| Compound | Space group | Method | Result |
|---|---|---|---|
| LaPt₂Zn₄ | P4₂/mnm, tetragonal | r2SCAN meta-GGA | mean La Bader volume 20.6 Å^3; mean Pt Bader volume 23.9 Å^3; mean Zn Bader volume 13.6 Å^3 |
| LaY4Au5 | P4/mmm | r2SCAN meta-GGA | DOS at the Fermi level (SOC included) 0.52 per eV per atom |
| Cu2MgSe2 | P21 | r2SCAN meta-GGA | electron mass parallel to the b-axis 0.17 m_0; m_e* at 18° from [101] 0.18 m_0; electron effective mass in a direction tilted 34 degrees from the a axis 0.37 m_0 |
| C₂La₂Mo | Pnma, orthorhombic | r2SCAN meta-GGA | mean La Bader volume 22.6 Å^3; mean Mo Bader volume 20.5 Å^3; mean C Bader volume 16.9 Å^3 |